rhombohedral Ac2NiCoO6 [R-3]
functional: r²SCAN+U shifted to the HSE06 gap
calculated E_onset − E_g: 1.02 eV
lowest photon energy with direct absorption coefficient α_dir ≥ 10 μm⁻¹: 1.78 eV
coefficient of direct absorption for 589 nm light: 47 per μm
ideal solar conversion efficiency of a 0.5 micron thick PV cell without phonon-assisted absorption: 8.4 %

orthorhombic BaSnS3 [Cmcm]
functional: r²SCAN+rVV10
electron density-of-states effective mass: 0.20 m₀
effective density of states for electrons at T = 300 K: 2.3e+18 cm⁻³
energy distance from the lowest conduction band to the next: 1.65 eV
valence-band hole effective mass: 1.0 m₀
effective hole mass for density of states calculations: 1.3 m₀
valence band effective density of states N_v at 300 K: 3.7e+19 cm⁻³

monoclinic silver indium tungstate (AgInW2O8) [P2/c]
functional: r2SCAN meta-GGA
energy separation between the two highest valence bands: 0.00 eV

tetragonal La2YSn [P4/mmm]
functional: r2SCAN meta-GGA
V_zz at the Sn nucleus: -1.62 ×10²¹ V/m²
EFG asymmetry parameter η at the Sn site: 0.00

rhombohedral RbLuPo2 [R-3m]
functional: r²SCAN+rVV10
NN Lu–Po separation: 3.13 angstrom
NN Rb–Po separation: 3.67 angstrom

Mg5Zn6 [Cmmm]
functional: r2SCAN meta-GGA
Re ε_r at 633 nm wavelength: -23
imaginary part of the dielectric function at 633 nm: 34

rhombohedral La2Zr3Zn2 [R3m]
functional: r2SCAN meta-GGA
NN Zr–Zn separation: 2.69 angstrom
closest Zr–Zr contact distance: 2.97 angstrom
NN La–Zn separation: 3.07 angstrom

tetragonal Ba2CuH5 [I4mm]
functional: HSE06 hybrid DFT
calculated bandgap energy: 0.0 eV

tetragonal BaSr2CaPt [P4/mmm]
functional: r2SCAN meta-GGA
interband imaginary permittivity ε″ at 0.5 eV: 31
interband imaginary permittivity ε″ at 0.75 eV: 30
interband imaginary permittivity ε″ at 1 eV: 26
interband imaginary permittivity ε″ at 1.25 eV: 17
interband imaginary permittivity ε″ at 1.5 eV: 13
interband imaginary permittivity ε″ at 2 eV: 9.6

monoclinic Zr18Co5Sn4 [Pm]
functional: r2SCAN meta-GGA
average atomic basin volume of zirconium from Bader analysis: 18.1 Å³
average atomic basin volume of cobalt from Bader analysis: 22.0 Å³
average atomic basin volume of tin from Bader analysis: 30.3 Å³

orthorhombic BaAg2In10 [Fmmm]
functional: r2SCAN meta-GGA
Drude plasma energy ħΩ_p: 4.87 eV
√⟨v_F²⟩: 8.13 ×10⁵ m/s
resistivity–mean free path product (ρλ): 18.0 ×10⁻¹⁶ Ω m²
smallest intraband plasma frequency: 4.39 eV
maximum Drude plasma frequency: 5.49 eV
resistivity × MFP along the best axis: 14.8 ×10⁻¹⁶ Ω m²

monoclinic CeTa2VO8 [C2/m]
functional: r²SCAN+U
NN Ta–O separation: 1.91 angstrom
NN V–O separation: 1.99 angstrom
NN Ce–O separation: 2.30 angstrom